Calculated properties

At the rev-vdW-DF2 level, the surface reaction CHC* + O* ⟶ C2* + OH* on the Ru(10-11) slab (remark: not checked against measurements) shows a reaction energy with each species adsorbed separately of 1.00 eV.
At the rev-vdW-DF2 level, the reaction B2* → 2 B* on Mo(321) (remark: not checked against measurements) shows a reaction energy with each species adsorbed separately of 0.17 eV.